Calculated properties

| formula | space group | experimental value | functional | max. atomic spin moment m_s [Bohr magnetons] |
|---|---|---|---|---|
| MnTe₂ | Fd3̄m | MnTe2 (cubic, Pa-3): ordered moment 5 μB (for Mn, 4.2 K) | HSE | 3.913 |